Computed values

[DFT-PBEsol] Ge3Si11 (space group R3m), neutral Si vacancy (site 9 of 11), 42-atom cell, Si-rich: ΔE_f = 2.60 eV
[DFT-PBEsol] Ge, neutral Geᵢ defect, 32-atom cell, from the pure elements: ΔE_f = 3.40 eV
[rSCAN] Ge2Si3 (space group Cm), neutral Ge vacancy (next to 4 Si), 30-atom cell, Si-rich (remark: doubtful: it includes the strain energy of another functional's geometry): ΔE_f = 4.18 eV
[rSCAN] monoclinic lead tin selenide (Pb₂SnSe₃) (space group P2/m), neutral V_Se defect (site 2 of 4), 24-atom cell, from the pure elements (remark: doubtful: it includes the strain energy of another functional's geometry): ΔE_f = 2.23 eV